Computed values

At the PBEsol+D3 level, GaAlNP (11-20) (space group P3m1, trigonal) (7.0 Å thick film) shows a conduction band minimum below the vacuum level of 4.27 eV.
At the GGA-PBE level, ordered KSnAs0.5Sb0.5 (11-20) (space group P3m1, trigonal) (6.5 Å thick film) shows a conduction band minimum below the vacuum level of 2.80 eV.
At the GGA-PBEsol level, ordered Sc0.6Al0.4N (010) (space group Immm, orthorhombic) (4.4 Å thick film) shows a conduction band minimum below the vacuum level of 2.66 eV.
According to GGA-PBEsol, a 2D slab of Sn3S3Te2Se (remark: doubtful) has a conduction band minimum below the vacuum level of 5.63 eV.
In the lab, NaI (Fm-3m) shows an electron affinity of 1.5 eV. According to vdW-DF-cx, rock-salt sodium iodide (110) (11.3 Å thick film) has a conduction band minimum below the vacuum level of 2.53 eV.
At the PBE0@PBE level, the (10-10) facet of lonsdaleite (carbon) (space group P6_3/mmc, hexagonal) (13.1 Å film with H-terminated surfaces) shows a conduction band minimum below the vacuum level of 0.49 eV.
According to AM05, rutile germanium dioxide (110) (space group P4_2/mnm, tetragonal) (9.4 Å thick film) has a conduction band minimum below the vacuum level of 6.23 eV.
According to PBEsol+D3, a 2D slab of tolbachite (copper(II) chloride) (space group C2/m, monoclinic) (N = 2 layers) has a conduction band minimum below the vacuum level of 6.28 eV.
According to r²SCAN+D3(BJ), a 2D slab of Janus SnSSe (space group P3m1, trigonal) (N = 3 layers) (remark: doubtful) has a conduction band minimum below the vacuum level of 5.71 eV.
According to PBE+D3, the (100) surface of Al2PAs (space group P-4m2) (13.9 Å film) has a conduction band minimum below the vacuum level of 4.53 eV.
According to GGA-PBEsol, ordered Sn0.25Si0.75 (100) (space group Pmn2_1, orthorhombic) (8.1 Å film with H-terminated surfaces) has a conduction band minimum below the vacuum level of 3.60 eV.
According to DFT-LDA, a 2D slab of chromium tribromide (space group R-3, rhombohedral) (N = 2 layers) has a conduction band minimum below the vacuum level of 4.64 eV.
According to DFT-LDA, matlockite PbFCl (100) (space group P4/nmm, tetragonal) (4.0 Å thick film) has a conduction band minimum below the vacuum level of 3.47 eV.
At the r²SCAN level, a (001) film of Sr2MnO4 (about 12 Å thick) (remark: not the ground state) shows a conduction band minimum below the vacuum level of 3.75 eV.
According to GGA-PBE, a 2D slab of In3Ga3SeS2Te3 (remark: doubtful) has a conduction band minimum below the vacuum level of 4.43 eV.
At the GGA-PBEsol level, a 2D slab of ordered GeS0.25Te0.5Se0.25 shows a conduction band minimum below the vacuum level of 3.38 eV.